Computed values

| Formula | Case | Functional | Remark | Iridium-carbon distance in the activated complex (bond being broken) [Å] | Modulus of the imaginary harmonic frequency of the transition structure on a rigid slab [1/cm] | net charge on the adsorbate at the saddle point (Bader partitioning) [e] | ZPE correction to E$_{a}$,fwd [eV] |
|---|---|---|---|---|---|---|---|
| reaction Ir(EtCp)(cod)* → Ir(EtCp)* + cod* on Ir(111) precovered with 0.6 (EtCp) per nm² | 1.61 nm² cell, cod: 1,5-cyclooctadiene | rev-vdW-DF2 | a lower path, on which other bonds change too, may exist; DFT didn't follow the whole path | 2.09 | 131 | 0.22 | -0.10 |
| reaction IrCl(CO)3* → IrCl(CO)2* + CO* on Si-terminated IrSi(011) (axes b < a < c) precovered with 19.1 Ir per nm² | slab cell with a surface area of 1.57 nm² | rev-vdW-DF2 | - | 2.38 | 111 | -0.35 | -0.01 |